Simulation summary

monoclinic PtIrNiSi3 (Pm) by r²SCAN → average distance from the Ir site to its first coordination shell 2.553 Å
monoclinic Ir5NiSi6 (C2/m) by GGA-PBEsol → average distance from the Ir site to its first coordination shell 2.836 Å
monoclinic ZrIr3Ge4 (Pm) by r²SCAN → average distance from the Ir site to its first coordination shell 2.728 Å